Computed values

Compound & Space group & Theory & Calculated Eg [eV] \\
\hline
BeAl2SiO6 & #137 & hybrid DFT (HSE06) & 7.83 \\
BeGeO3 & #39 & DD-RSH-CAM with spin-orbit coupling & 8.41 \\